Calculations on the (100) surface of Ag-Cu compound Ag4Cu [P4/nmm, No. 129] (d_slab = 4.3 Å) with DFT-r2SCAN yield a density of states within about 0.2 eV of the Fermi level of 0.305 states/eV per atom.